alpha-quartz SiO2 [P3221], interstitial B, charge +3 | r2SCAN | O Bader charge (one atom, 3.5 Å from the defect center) -1.60 e
monoclinic hafnium dioxide [P2₁/c], ruthenium-for-hafnium substitution (Ru_Hf), charge -2, atom: O with 3 Hf at 2.11 to 2.20 Å and 1 Ru at 2.34 Å, 2.3 Å from the defect | r2SCAN | ground-state q_Bader(O) -1.30 e | change in O Bader charge relative to the perfect crystal 0.05 e
clean α-Al₂O₃(0001) surface, O atom (in C2F3O2; bonded to C; accepting an H bond from O) of reacted CF3COOH (split into C2F3O2 (on Al) and H (on O)), surface coverage 0.73 nm⁻² | r2SCAN on r2SCAN+rVV10 geometries (remark: other products may be lower; less sure, as electrons probably drifted into a level that the hole pulls down) | Bader charge on O in the core-hole state, including the charge of the hole -0.68 e | gain in QTAIM electron population of the adsorbate due to the core hole (exaggerates the charge transfer) 0.20